First-principles data

| crystal | system | theory | remark | result |
|---|---|---|---|---|
| hydroxylated α-Al2O3(0001) surface with 15.3 bridging OH groups per nm² | band of the umbrella of CH3 bonded to Al (2 modes per cell) at the reacting site after the step O-SiMe3* + AlMe3 → O-AlMe2* + SiMe4 (earlier: SiMe3(NMe2) binds at O-H and loses NMe2 as HNMe2), in-plane cell area of 1.4 nm² | rev-vdW-DF2 | such values missed their lab check in r2SCAN+rVV10; the product may have lower forms | intensity-weighted band center in the harmonic approximation 1188 cm^-1 |
| free-standing (001) slab of polar orthorhombic (Pca21) Hf0.5Zr0.5O2 with 6 cation layers | c is the polar axis, cation planes alternate between Hf and Zr, top and bottom surfaces each gain 1 H2O per cell (26 Å²), face names follow the as-cut polarization | LDA on r2SCAN+rVV10 geometries | not checked against measurements; the film left that phase as it relaxed, and what it became depends on the search; sensitive to the arrangement of H | vacuum level difference between the polar faces (positive minus negative) -0.41 eV |
| pristine hexagonal-phase La2O3(0001) slab after HCl adsorption at 7.5 per nm² | surface area of 1.20 nm² per cell | HSE06//r2SCAN+rVV10 | a rebuilt layer, which a real surface needn't reach | vacuum potential energy step change from the unmodified surface, relative to the deep-slab potential 0.70 eV |
| Ir(111) surface step CH3CH2OH(a) → CH3CHOH(a) + H(a) (1.9 MeCp/nm² preadsorbed) | in-plane cell area 1.61 nm² | r2SCAN+rVV10//rev-vdW-DF2 | the same calculation in rev-vdW-DF2 missed its lab check on clean surfaces' barriers; any barrier to entering the layer is left out | transition-state level on the energy profile, with the gas-phase reactant as zero -0.15 eV |
| one Pb atom on free-standing monolayer 1T-HfSe2 with two Se vacancies, one in each face and as close as they can be | - | HSE06+rVV10 on r2SCAN+rVV10 geometries | the same calculation in r2SCAN+rVV10 missed its lab check; the empty opening is metastable | Eb at the lowest-energy site, relative to the free atom (positive = bound) 2.96 eV; relative energy of the deepest site (zero: adatom on pristine sheet) -1.05 eV |
| CuCl(110) | ligand transfer Cl* + Al(CH3)3 → CH3* + AlCl(CH3)2, which hands CH3 to a top Cu atom (originally bonded to 3 Cl), surface area of 1.60 nm² per cell | r2SCAN+rVV10 | the product has a lower form; the whole slab distorted, so it may not be the real surface | length of the newly formed C-Cu bond in the product 2.00 angstrom |
| zinc blende BN | vanadium replacing boron, charge 0, spin 1, about Td symmetry, nucleus: B with 4 N at 1.56 to 1.57 Å, 4.42 Å from the atom with the most spin, mean of 12 alike | r2SCAN on HSE06 geometries | in a test radical the isotropic part was over 25% off the all-electron value | isotropic component of the boron-11 hyperfine interaction -0.01 MHz; ¹¹B anisotropic hyperfine constant b (A∥ = a + 2b) 0.27 MHz |
| gas-phase dissociative ionization e⁻ + Zn(dmp)2 → Zn(dmp)⁺ + dmp + 2 e⁻ | dmp: 3-dimethylaminopropyl | ωB97M-V//ωB97X-D3(BJ) | not checked against measurements | 0 K thermochemical limit for the reaction 9.02 eV |
| P replacing one Si atom near the interface of the Si3N4/Si(001) stack after H addition | 9.3 Å deep in Si, measured from interface 1 | HISS | one site in one model; the passivant doesn't stay bonded at the defect; its depth differs with its charge; not checked against measurements | binding energy relative to an isolated H atom with the Fermi level at Si midgap (positive = bound) 0.89 eV; energy gained on binding a free hydrogen atom when the Fermi level lies at the conduction band minimum of silicon 1.59 eV |
| the gas-phase dissociation Co(CO)(NO)(PMe3) → Co(NO)(PMe3) + CO | - | PBE0-D3(BJ)//ωB97X-D3(BJ) | not checked against measurements | bond dissociation energy at 0 K 1.67 eV |
| amorphous InGaO_x (In/Ga = 1/2) | In atom (with a share of the trapped electrons; neighbours O at 2.10, 2.38 and 2.54 Å; nearest metal Ga at 3.04 Å; 2.52 Å from the defect) at an O vacancy holding one H (charge -1; as H on metal; the missing O was bonded to 1 In and 3 Ga; nearest metals Ga at 1.7 Å, Ga at 1.9 Å, Ga at 2.2 Å, In at 2.5 Å and Ga at 3.4 Å) | LAK ΔSCF on r2SCAN geometries | not checked against measurements; a learned potential made the glass; it may ionize in a larger cell; metals trap two of the electrons, and in HSE06 such forms are almost never as stable as charge +1; without the cell's charged background, about 0.2 eV higher per unit of positive charge | In 3d core-level binding energy shift relative to the In average in the defect-free film -1.06 eV |
| the gas-phase reaction Ru(acac)2(CO)2 + C6H5OH → Ru(OC6H5)(acac)(CO)2 + Hacac | second reactant: a molecular model of a phenolic hydroxyl; surface modeled: an oxidised carbon mask, or a resist; Hacac: acetylacetone (enol), acac: acetylacetonate | transition-state theory with Eckart tunneling on ωB97M-V//ωB97X-D3(BJ) | not checked against measurements; in ωB97M-V at 300 °C it's limited by the products' separation, so only an upper bound; the new group bends back onto the metal, which a surface may not allow | log₁₀ of the second-order rate constant (cm³ molecule⁻¹ s⁻¹) in the infinite-pressure limit at 100 °C -24.8; log₁₀ of the second-order rate constant (cm³ molecule⁻¹ s⁻¹) in the infinite-pressure limit at 200 °C -21.4; log₁₀ of the second-order rate constant (cm³ molecule⁻¹ s⁻¹) in the infinite-pressure limit at 300 °C -19.2; log₁₀ of the second-order rate constant (cm³ molecule⁻¹ s⁻¹) in the infinite-pressure limit at 400 °C -17.7 |